DFT results

crystal; symmetry; theory; formation energy per atom [eV atom⁻¹]
monoclinic Ba2LuO6Zr; No. 12; r2SCAN; -3.3
hexagonal Al2Pd3Y; No. 191; BEEF-vdW; -0.8